DFT results

ZrCl2 in P-6m2 / a calculation of masses (PBEsol's bands fitted to HSE06's, with spin-orbit coupling) / complexity factor of the electrons in HSE06 4.2 / density-of-states mass of the electrons in HSE06 1.89 mₑ / electron mass in HSE06, in the lightest direction 0.73 mₑ / electron mass in HSE06, in the heaviest direction 0.73 mₑ / least vertical distance from the electrons' band to the next, near its edge, in HSE06 0.77 eV / assured complexity factor of the electrons in HSE06 4.2